Computed values

formula & symmetry & functional & atomic volume [Å³ per atom] \\
\hline
Pb2SnTiO6 & Fm-3m & r2SCAN meta-GGA & 12.9 \\
LuInSi2O7 & C2 & MACE-MPA-0+D3(BJ) (machine-learned potential) & 12.4 \\